With DFT-PBEsol, we obtain for tetragonal Al (space group I41/amd, No. 141) a N(E) within ~0.2 eV of EF of 0.494 states/eV per atom and a mean Fermi velocity ⟨vF⟩ of 13.81 10⁵ m/s.
Calculations on trigonal Al2SrSi2 (space group P-3m1, No. 164) with DFT-PBEsol yield a N(E) within ~0.2 eV of EF of 0.150 states/eV per atom, a G_VRH of 38.87 GPa, a Hill-averaged Young's modulus of 96.55 GPa, an elastic tensor component C11 of 129.8 GPa, an elastic tensor component C12 of 41.30 GPa and an elastic tensor component C13 of 30.33 GPa.